Computed values

## RbCrS2 [R3m]
HSE06 results
remark: without LO-TO splitting
highest phonon wavenumber at q = 0 (without LO–TO splitting): 347 cm⁻¹

## hexagonal SrPt2Zn3 [P6/mmm, no. 191], +3.38% shear strain between [11-20] and [1-100]
r²SCAN results
remark: without LO-TO splitting
highest phonon wavenumber at q = 0 (without LO–TO splitting): 220 cm⁻¹